According to ωB97M-V//r2SCAN+rVV10, the reaction Ga(py)* + 3 F* → Ga vacancy + GaF3(py)(g) (py = pyridine) at a top Ga atom (originally bonded to 3 F and 2 O) on fluorine-passivated β-Ga₂O₃(010) with 11.6 fluorine atoms per nm² (surface area of 1.37 nm² per cell) (remark: not checked against measurements; the surface is metastable, as it has a lower form) has an energy to desorb the etch product of 5.23 eV.
At the r²SCAN level, interstitial Al in amorphous Ti₃₅Al₁₅N₅₀ (largest-void insertion with ionic relaxation, mean of the per-site values) (remark: this method missed its lab check; a learned potential made the glass; single hops understate the barrier to diffusion) shows an energy barrier of the most facile single hop of 1.24 eV and a dissolution energy at the saddle point of the lowest-barrier hop, relative to bulk Al of 1.69 eV.
According to PBEsol on HSE06 geometries, F on the O site neighboring a vacancy on the Si sublattice (F_O–V_Si) in low quartz (silicon(IV) oxide) (charge -2, spin 1/2, about C1 symmetry, nucleus: Si with 4 O at 1.60 to 1.65 Å, 1.6 Å from the atom with the most spin) (remark: HSE06, which gave the structure, may spread the hole too far; the isotropic part lacks core polarization) has a Fermi-contact hyperfine coupling a for silicon-29 of 29.1 MHz and a ²⁹Si dipolar hyperfine coupling T (A∥ = a_iso + 2T) of -1.95 MHz.
At the r²SCAN level, interstitial Fe in InGaZnO4 [P2/m] (with its cations ordered, in the lowest form on its migration path) (remark: the supercell may bias an open shell's anisotropy; not checked against measurements) shows a minimum eigenvalue of the elastic dipole tensor P(q = +3), electron chemical potential at the VBM (positive for a defect that expands the host) of 9.9 eV, a median eigenvalue of Pij for q = +3 and EF = Ev (positive = lattice expansion) of 18.1 eV and a maximum eigenvalue of the elastic dipole tensor Pij for q = +3 and EF = E_VBM (positive = expansive) of 42.4 eV.